First-principles data

Within r²SCAN, NiCuH (space group P4/mmm) is found to have a volume of 8.0 Å^3/atom.